Calculated properties

Q: What does HSE06 give for Mg5 S1 Se4 (Imm2, orthorhombic)?
A: The calculated band gap is 3.64 eV.